Computed values

HgCdSe2 [Cm] by r2SCAN+rVV10 → elastic stiffness constant C11 75.4 GPa, elastic stiffness constant C12 41.5 GPa, elastic stiffness constant C13 45.0 GPa, elastic stiffness constant C22 71.4 GPa, elastic stiffness constant C23 45.7 GPa, elastic stiffness constant C33 68.8 GPa
WMn₂Pt₉ [P4/mmm] by r²SCAN → elastic stiffness constant C11 345 GPa, elastic stiffness constant C12 194 GPa, elastic stiffness constant C13 195 GPa, elastic stiffness constant C33 335 GPa, elastic stiffness constant C44 122 GPa, elastic stiffness constant C66 125 GPa
HfPt₆Zn₅ [Cmmm] by r²SCAN → elastic stiffness constant C11 266 GPa, elastic stiffness constant C12 169 GPa, elastic stiffness constant C13 155 GPa, elastic stiffness constant C22 270 GPa, elastic stiffness constant C23 159 GPa, elastic stiffness constant C33 263 GPa
Ca₂Rh₄ZnAs₃ [P4̄m2] by r²SCAN → elastic stiffness constant C11 167 GPa, elastic stiffness constant C12 98.1 GPa, elastic stiffness constant C13 116 GPa, elastic stiffness constant C33 188 GPa, elastic stiffness constant C44 41.7 GPa, elastic stiffness constant C66 47.3 GPa
VCrIr6 [P-6m2] by r²SCAN → elastic stiffness constant C11 613 GPa, elastic stiffness constant C12 186 GPa, elastic stiffness constant C13 177 GPa, elastic stiffness constant C33 647 GPa, elastic stiffness constant C44 155 GPa
Ho3Pt2Ga9 [Immm] by r²SCAN → elastic stiffness constant C44 74.7 GPa, elastic stiffness constant C55 83.8 GPa, elastic stiffness constant C66 38.9 GPa
TiVO₄ [Cm] by r2SCAN+U → elastic stiffness constant C46 -6.4 GPa
Sm₆Co₂Ga [Immm] by r²SCAN → elastic stiffness constant C11 86.3 GPa, elastic stiffness constant C12 31.2 GPa, elastic stiffness constant C13 36.7 GPa, elastic stiffness constant C22 78.1 GPa, elastic stiffness constant C23 33.8 GPa, elastic stiffness constant C33 76.3 GPa